First-principles data

Calculations on a (010) slab of monoclinic GeSi₂N₄ (#11) (7.4 Å thick layer) with DFT (PBE) yield an E_vac − E_CBM of 4.83 eV. Calculations on monoclinic AgNa₃Sb₄Se₇S (#8) with DFT (PBEsol) yield an energy relative to the composition-weighted average of Ag₄Sb₄Se₇S and Na₄Sb₄Se₇S in their R3m forms of 9.325 meV/atom. Experimentally, GeSb4Te7 (P-3m1) has a = 4.21, c = 23.65 Å (hexagonal). Calculations on hexagonal GST147 (#164) with rev-vdW-DF2 yield a length of lattice vector a of 4.305 Å and a c-axis lattice parameter of 23.64 Å. Calculations on orthorhombic WNbO₄ (#65) with PET-OMAD-S (machine-learned potential) yield a compression modulus of 263 GPa.